compound, space group, case, theory, remark, energy change of the overall reaction per etched atom [eV]
bulk solid phase of InF3, R-3c, etch reaction InF3(s) + THF(g) → InF3(THF)(g), rev-vdW-DF2//r2SCAN+rVV10, only r2SCAN+rVV10 has a lab check's verdict, 1.72
(010) surface of YF3 with one extra YF3 unit, -, "reaction Y* + 3 F* + 2 SiCl4(g) → YFCl2(g) + 2 SiFCl3(g) at the added Y atom (originally bonded to 6 F), 1.66 nm² supercell", rev-vdW-DF2//r2SCAN+rVV10, r2SCAN+rVV10 missed its lab check on which materials etch, 2.21
LaF3(0001), -, "reaction La* + 3 F* + Htfac(g) → La vacancy + LaF2(tfac)(g) + HF(g) (tfac = trifluoroacetylacetonate) at a top La atom (originally bonded to 9 F), 1.33 nm² cell", r2SCAN+rVV10, this method missed its lab check on which materials etch, 5.88
bulk solid phase of CuCl, F-43m, etch reaction CuCl(s) + 2 NMe3(g) → CuCl(NMe3)2(g), rev-vdW-DF2//r2SCAN+rVV10, only r2SCAN+rVV10 has a lab check's verdict, 0.02
amorphous ZrF4 (a-ZrF4), -, "reaction Zr* + 4 F* + 2 C2H6(g) → Zr vacancy + ZrF2(C2H5)2(g) + 2 HF(g) at a top Zr atom (originally bonded to 6 F), 1.39 nm² supercell", HSE06-D3(BJ)//r2SCAN+rVV10, r2SCAN+rVV10 missed its lab check on which materials etch; one site of one small amorphous model, 7.52
bulk solid phase of CoF2, P42/mnm, etch reaction CoF2(s) + 2 Hacac(g) → Co(acac)2(g) + 2 HF(g), HSE06-D3(BJ)//r2SCAN+rVV10, only r2SCAN+rVV10 has a lab check's verdict; another spin state is close in energy, 1.48
bare (01-12) surface of α-Fe2O3, -, "reaction Fe* + 3 CH3OH(g) → Fe vacancy holding 3 H + Fe(OCH3)3(g) at a top Fe atom (originally bonded to 5 O), 1.35 nm² supercell", r2SCAN+rVV10, this method missed its lab check on which materials etch, 0.44
β-ZrF4(100) with one added ZrF4 unit, -, "reaction Zr* + 4 F* + 4 HNMe2(g) → Zr(NMe2)4(g) + 4 HF(g) at the added Zr atom (originally bonded to 6 F), 1.54 nm² cell", r2SCAN+rVV10, this method missed its lab check on which materials etch, 6.95
five-coordinate site of α-AlF3(01-12), -, "reaction Al* + 3 F* + H2O(g) → Al vacancy + AlF2(OH)(g) + HF(g) at a top Al atom (originally bonded to 5 F), 1.92 nm² supercell", HSE06-D3(BJ)//r2SCAN+rVV10, r2SCAN+rVV10 missed its lab check on which materials etch, 5.66
bulk solid phase of CaF2, Fm-3m, etch reaction CaF2(s) + TMEDA(g) → CaF2(TMEDA)(g) (TMEDA = tetramethylethylenediamine), RPBE//r2SCAN+rVV10, only r2SCAN+rVV10 has a lab check's verdict, 1.94
bulk solid phase of LiF, Fm-3m, etch reaction LiF(s) + N2H4(g) → LiF(N2H4)(g), ωB97M-V//r2SCAN+rVV10, only r2SCAN+rVV10 has a lab check's verdict, 1.92
GaF3(01-12) with one added GaF3 unit, -, "reaction Ga* + 3 F* + 2 CH3OH(g) → GaF(OCH3)2(g) + 2 HF(g) at the added Ga atom (originally bonded to 6 F), 2.01 nm² cell", RPBE//r2SCAN+rVV10, r2SCAN+rVV10 missed its lab check on which materials etch, 1.52
bulk solid phase of MgCl2, R-3m, etch reaction MgCl2(s) + CH3SH(g) → MgCl(SCH3)(g) + HCl(g), rev-vdW-DF2//r2SCAN+rVV10, only r2SCAN+rVV10 has a lab check's verdict, 3.25
amorphous HfF4, -, "reaction Hf* + 4 F* + 4 Si(CH3)3(OCH3)(g) → Hf vacancy + Hf(OCH3)4(g) + 4 SiF(CH3)3(g) at a top Hf atom (originally bonded to 6 F), 1.39 nm² cell", r2SCAN+rVV10, this method missed its lab check on which materials etch; one site of one small amorphous model, 2.69
"fluorinated monoclinic ZrO2(-111), with 18.0 F per nm²", -, "reaction Zr* + 4 F* + 2 CO(g) → Zr vacancy + ZrF4(CO)2(g) at a top Zr atom (originally bonded to 6 F; already out on the surface, 6.4 Å from its lattice site), in a rebuilt form of the surface, 1.33 nm² cell", HSE06-D3(BJ)//r2SCAN+rVV10, "not checked against measurements; the surface has many rebuilt forms, and lower ones may exist; the surface is metastable, as it has a lower form", 1.93
amorphous HfOF2, -, "reaction Hf* + 4 F* + 2 HCOOH(g) → Hf vacancy + HfF2(HCOO)2(g) + 2 HF(g) at a top Hf atom (originally bonded to 6 F), 1.39 nm² cell", rev-vdW-DF2//r2SCAN+rVV10, r2SCAN+rVV10 missed its lab check on which materials etch; one site of one small amorphous model, 2.70
bulk solid phase of MgF2, P42/mnm, etch reaction MgF2(s) + 2 CH3OH(g) → Mg(OCH3)2(g) + 2 HF(g), RPBE//r2SCAN+rVV10, only r2SCAN+rVV10 has a lab check's verdict, 4.48
bulk SnF4, I4/mmm, etch reaction SnF4(s) + CH3COOH(g) → SnF3(CH3COO)(g) + HF(g), ωB97M-V//r2SCAN+rVV10, only r2SCAN+rVV10 has a lab check's verdict, 1.66
bulk solid phase of CuBr, F-43m, etch reaction CuBr(s) + pyridine(g) → CuBr(py)(g) (py = pyridine), rev-vdW-DF2//r2SCAN+rVV10, only r2SCAN+rVV10 has a lab check's verdict, 0.17
ZnF2(110), -, "reaction Zn* + 2 F* + NMe3(g) → Zn vacancy + ZnF2(NMe3)(g) at a top Zn atom (originally bonded to 5 F), 1.65 nm² cell", ωB97M-V//r2SCAN+rVV10, not checked against measurements, 2.76
bulk solid phase of PdCl2, Pnnm, etch reaction PdCl2(s) + en(g) → PdCl2(en)(g) (en = ethylenediamine), RPBE//r2SCAN+rVV10, only r2SCAN+rVV10 has a lab check's verdict, -0.87
bulk solid phase of Sc2O3, Ia-3, etch reaction 1/2 Sc2O3(s) + 3 CF3COOH(g) → Sc(CF3COO)3(g) + 1.5 H2O(g), r2SCAN+rVV10, -, 0.76
bulk solid phase of ScF3, Pm-3m, etch reaction ScF3(s) + 3 iPrOH(g) → Sc(OiPr)3(g) + 3 HF(g), ωB97M-V//r2SCAN+rVV10, only r2SCAN+rVV10 has a lab check's verdict, 5.34
NiF2(110), -, "reaction Ni* + 2 F* + 2 Zn(C2H5)2(g) → Ni vacancy + Ni(C2H5)2(g) + 2 ZnF(C2H5)(g) at a top Ni atom (originally bonded to 5 F), 1.20 nm² cell", HSE06-D3(BJ)//r2SCAN+rVV10, r2SCAN+rVV10 missed its lab check on which materials etch, 4.90